Calculated properties

Formula; Symmetry; System; Functional; Result; experiment
cesium strontium bromide (CsSrBr₃); Pnma, no. 62; (0 0 1) surface, 8.1 Å thick; DFT-PBEsol; surface energy 0.21 J/m^2; -
ZrO2; P42/nmc; -; DFT (r2SCAN); ΔHf -3.72 eV atom⁻¹; ZrO2 (phase not stated): formation enthalpy -1097 kJ/mol, or -3.79 eV/atom (298 K)